GGA-PBEsol gives MnIrCoAl [P4/nmm] a density of states within about 0.2 eV of the Fermi energy of 0.660 states/eV per atom, a spin polarisation in the vicinity of the Fermi level of 85.66 %, a Voigt–Reuss–Hill shear modulus of 97.50 GPa, a VRH Young's modulus of 255.5 GPa, an elastic stiffness coefficient c11 of 388.9 GPa and an elastic stiffness coefficient c12 of 105.7 GPa.
GGA-PBEsol gives Ir3CuAl6 [P3m1] (-1% biaxial strain in the (0001) plane) a mean atomic volume of 15.2 Å^3/atom.